DFT results

When vanadium on S's site in free-standing monolayer 2H-MoS2 is calculated with rev-vdW-DF2 (remark: not checked against measurements), the E_f(q = 0) relative to bcc V and α-S is 4.04 eV. When Sn_Se defect in a free-standing 2H-WSe2 monolayer is calculated with rev-vdW-DF2 (remark: not checked against measurements), the formation energy when neutral (from α-Sn and solid Se) is 2.87 eV. We ran rev-vdW-DF2 on Ni on N's site in free-standing monolayer h-BN (remark: a lower bound, as the guest's own compounds aren't counted; not checked against measurements) and found that its formation energy of the neutral defect under B-rich conditions, with μ_Ni referenced to fcc Ni is 4.90 eV and its formation energy of the neutral defect under N-rich conditions, with μ_Ni referenced to fcc Ni is 7.45 eV. We ran r²SCAN+rVV10 on Fe on Mo's site in free-standing monolayer 2H-MoSe2 (remark: a lower bound, as the guest's own compounds aren't counted; not checked against measurements) and found that its E_f (q = 0, Mo-rich, μ_Fe = μ(bcc Fe)) is 2.93 eV and its E_f (q = 0, Se-rich, μ_Fe = μ(bcc Fe)) is 0.89 eV. When free-standing puckered SnS ML with Cl at one S site is calculated with DFT-HSE06 (remark: depends on the cell's size; a lower bound, as the guest's own compounds aren't counted; not checked against measurements), the defect formation energy in the neutral charge state, Sn-rich limit, Cl2 gas as the Cl reservoir is -0.20 eV and the defect formation energy in the neutral charge state, S-rich limit, Cl2 gas as the Cl reservoir is 0.62 eV. When substitutional defect H_Se in an unsupported 1T-SnSe2 sheet one monolayer thick is calculated with DFT-HSE06 (remark: depends on the cell's size; a lower bound, as the guest's own compounds aren't counted; not checked against measurements), the defect formation energy in the neutral charge state, Sn-rich limit, H2 gas as the H reservoir is 1.11 eV and the defect formation energy in the neutral charge state, Se-rich limit, H2 gas as the H reservoir is 1.72 eV. We ran DFT-HSE06 on P on S's site in free-standing monolayer MoSSe (Janus 2H) (remark: not checked against measurements) and found that its formation energy when neutral (from black P and α-S) is 1.93 eV. When Se on S's site in free-standing monolayer 1T-ZrS2 is calculated with r²SCAN+rVV10 (remark: not checked against measurements), the q = 0 formation energy w.r.t. solid Se and α-S is 0.36 eV.